## Lu2Sc3AgSe8 (R3m)
DFT-HSE06 results
calculated electronic band gap: 2.28 eV